Calculated properties

lithium antimonate in R3̄, no. 148 was studied in r2SCAN, where its static dielectric constant equals 10.1.
h-scandium mononitride in P6₃/mmc, no. 194 was studied in PBEsol, where its calculated band gap equals 0.33 eV. Measurements on ScN (Fm-3m) find a band gap of 0.9 eV.